RhPtGe2 (space group Pmn21), (010) surface, 16.6 Å film | PBEsol | surface formation energy: 2.12 J m⁻²
Ag3 Li1 O6 Ru2 (010) surface (space group C2/m), thickness t = 4.4 Å | PBEsol+SOC (remark: doubtful: it includes the strain energy of another functional's geometry) | surface formation energy: 1.40 J m⁻²
D019 WIr3 (0001) surface, thickness t = 8.8 Å | r2SCAN+rVV10 | surface formation energy: 3.17 J m⁻²
Cd4HgO5 (space group I4/m), (001) surface, 7.1 Å film | PBEsol | surface formation energy: 0.65 J m⁻²
ordered CdS0.5Se0.5 (010) surface (space group Pmmn), thickness t = 11.0 Å | HISS (remark: doubtful: it includes the strain energy of another functional's geometry) | surface formation energy: 0.32 J m⁻²
InSb (space group P42/mnm), (110) surface, 8.4 Å film | PBEsol | surface formation energy: 0.84 J m⁻²
Ag1 Au2 (100) surface (space group Pnma), thickness t = 11.6 Å | r2SCAN | surface formation energy: 1.11 J m⁻²
In1 Rh2 Y2 (010) surface (space group Immm), thickness t = 11.6 Å | HSE06 (remark: doubtful: it includes the strain energy of another functional's geometry) | surface formation energy: 1.45 J m⁻²
Hf3 In1 Ti1 (001) surface (space group Cmcm), thickness t = 8.7 Å | HSE06 (remark: doubtful: it includes the strain energy of another functional's geometry) | surface formation energy: 1.72 J m⁻²
ordered Hg0.75Zn0.25Te (11-20) surface (space group R3m), thickness t = 4.5 Å | PET-OMAD-S+D3(BJ) (machine-learned potential) | surface formation energy: 0.37 J m⁻²
Ti1 V1 Zn4 (110) surface (space group P4/mmm), thickness t = 5.8 Å | r2SCAN (remark: doubtful: the cells may be in different spin or electronic states, so their differences needn't come from the stated change) | surface formation energy: 1.72 J m⁻²
Ge2 Ni3 Sr1 (10-10) surface (space group P6_3/mmc), thickness t = 10.4 Å | HISS (remark: doubtful: it includes the strain energy of another functional's geometry) | surface formation energy: 1.68 J m⁻²